Simulation summary

DFT (r2SCAN) run on AlGa5N6 [Pmm2, orthorhombic], neutral vacancy on the Ga sublattice (site 2 of 3), 48-atom supercell finished: calculated largest spacing between adjacent energy levels near the Fermi level = 1.294 eV, calculated ε(lowest unoccupied) − ε(highest occupied) = 0.544 eV
GW (G0W0@r²SCAN) run on magnesium aluminate spinel [Fd-3m, cubic], substitutional Zn on the Mg site, on 1 of 8 sublattice sites finished: calculated largest spacing between adjacent energy levels near the Fermi level = 7.896 eV, calculated ε(lowest unoccupied) − ε(highest occupied) = 7.896 eV
DFT (PBEsol) run on AgO2Sr [C2/m, monoclinic] finished: calculated largest spacing between adjacent energy levels near the Fermi level = 0.658 eV, calculated ε(lowest unoccupied) − ε(highest occupied) = 0.658 eV
DFT (r2SCAN) run on potassium tritelluride [Pnma, orthorhombic], substitutional Rb on the K site, on 1 of 24 sublattice sites finished: calculated largest spacing between adjacent energy levels near the Fermi level = 0.870 eV, calculated ε(lowest unoccupied) − ε(highest occupied) = 0.870 eV
HLE17 run on FHMgO [Pnma, orthorhombic], substitutional P on the O site, on 1 of 8 sublattice sites (remark: doubtful) finished: calculated largest spacing between adjacent energy levels near the Fermi level = 1.823 eV
hybrid DFT (HSE06) run on As2Ga3P [C222, orthorhombic] finished: calculated largest spacing between adjacent energy levels near the Fermi level = 1.821 eV, calculated ε(lowest unoccupied) − ε(highest occupied) = 1.821 eV
hybrid DFT (HSE06) run on BaBiLi [P63/mmc, hexagonal] finished: calculated largest spacing between adjacent energy levels near the Fermi level = 0.967 eV, calculated ε(lowest unoccupied) − ε(highest occupied) = 0.967 eV
hybrid DFT (HSE06) run on Al2B5N7 [Cm, monoclinic], substitutional Cd on the Al site, on 1 of 6 sublattice sites finished: calculated largest spacing between adjacent energy levels near the Fermi level = 2.510 eV, calculated ε(lowest unoccupied) − ε(highest occupied) = 0.746 eV, M_tot per cell = 1 μB, largest on-site spin moment = 0.196 μB
hybrid DFT (HSE06) run on cadmium germanium nitride [I-42d, tetragonal] finished: calculated largest spacing between adjacent energy levels near the Fermi level = 2.061 eV, calculated ε(lowest unoccupied) − ε(highest occupied) = 2.061 eV
DFT (r2SCAN) run on Ga6PAs2Sb3 [Cm] finished: calculated largest spacing between adjacent energy levels near the Fermi level = 0.310 eV, calculated ε(lowest unoccupied) − ε(highest occupied) = 0.310 eV
DD-PBE0 run on WAlO4 [C2/m] finished: calculated largest spacing between adjacent energy levels near the Fermi level = 2.610 eV, calculated ε(lowest unoccupied) − ε(highest occupied) = 2.610 eV
PBE0 run on O8SiZr3 [I-42m, tetragonal], substitutional N on the O site (4-fold site), on 1 of 32 sublattice sites (remark: doubtful) finished: calculated largest spacing between adjacent energy levels near the Fermi level = 2.933 eV
hybrid DFT (HSE06) run on Ag2GeHgS3Se [Cm, monoclinic], substitutional Ga on the Hg site, on 1 of 4 sublattice sites finished: calculated largest spacing between adjacent energy levels near the Fermi level = 0.777 eV, calculated ε(lowest unoccupied) − ε(highest occupied) = 0.000 eV
HSE06+D3(BJ) run on H4MgNa2O8S2 [P-1, triclinic], substitutional P on the O site (site 4 of 4), on 1 of 16 sublattice sites finished: calculated largest spacing between adjacent energy levels near the Fermi level = 2.739 eV, calculated ε(lowest unoccupied) − ε(highest occupied) = 1.790 eV, M_tot per cell = 1 μB, largest on-site spin moment = 0.356 μB
DD-r²SCANH run on Al5As7In3P [Pm, monoclinic], neutral As antisite on the In site (site 2 of 3), 32-atom supercell finished: calculated largest spacing between adjacent energy levels near the Fermi level = 0.605 eV, calculated ε(lowest unoccupied) − ε(highest occupied) = 0.605 eV
hybrid DFT (HSE06) run on SrLaAsSe [R3m] finished: calculated largest spacing between adjacent energy levels near the Fermi level = 1.419 eV, calculated ε(lowest unoccupied) − ε(highest occupied) = 1.419 eV